Within DFT (r2SCAN), W3TiS6Te2 (Imm2) is found to have a density of states within about 0.4 eV of the Fermi energy of 0.335 states/eV per atom. MgCu5S5Se (P3m1) (+0.75% biaxial strain in the (0001) plane) was studied in DFT (r2SCAN), where its density of states within about 0.4 eV of the Fermi energy equals 0.675 states/eV per atom, its strain-induced change in total energy equals 0.747 meV per atom and its direction-averaged in-plane stress σ_ip (positive for tension) equals 0.930 GPa.